First-principles data

Compound; System; Method; Remark; Result
a-Si3N4 surface at coverages of 4.3 nm⁻² for NH2 and 4.3 nm⁻² for NH; "surface N atom (bonded to H and Si, and to Hf of the adsorbate; 0.7 Å below the adsorbate-free surface's top heavy atom) beside reacted HfI4 (split into HfI3 (on N) and I (on Si)), surface coverage 0.86 nm⁻²"; PBEsol ΔSCF on r2SCAN+rVV10 geometries; "its lab check passed, but had no case like this; one small patch, and a learned potential made the glass; the surface is metastable, as it has a lower form; other products may be lower"; "binding energy Eb of the nitrogen 1s level with respect to the vacuum level of the surface without adsorbates (calibrated to one measured line) 400.66 eV; N 1s binding energy shift relative to the substrate peak -0.50 eV"
antipolar orthorhombic (Pbca) ZrO2 with Mo on 6.25% of the cation sites and compensating vacancies on 3.12% of the cation sites; stress-free, one quasi-random Zr29Mo2O64 cell; PBEsol; not checked against measurements; computed band gap (counting any defect levels) 2.08 eV
beta-Ga2O3; Au atom occupying a Ga lattice site (AuGa), charge 0, on the Ga site with 6 O at 1.94 to 2.07 Å, atom: O with 2 Ga at 1.86 to 1.98 Å and 1 Au at 2.02 Å, 2.0 Å from the defect; PBEsol ΔSCF on r2SCAN geometries; such values missed their lab check; "O 1s core-level shift relative to the same site in the perfect crystal 0.24 eV; O 1s core-level shift with respect to the site-averaged pristine bulk value 0.02 eV"
Ag at the Σ11 (332)[1-10] symmetric tilt grain boundary in fcc Cu; substituting for Cu 0.7 Å from the boundary plane, one solute atom per 1.20 nm²; r²SCAN; this method missed its lab check; segregation energy relative to a substitutional site in bulk Cu (negative = favorable segregation) -0.21 eV